DFT results

compound; symmetry; method; remark; mixing energy relative to SiO2 and SnO2 in the Ibam structure [meV/atom]
Sn5SiO12; Cm; PBEsol; doubtful: the cell and its end members may not have kept one structure; 50.22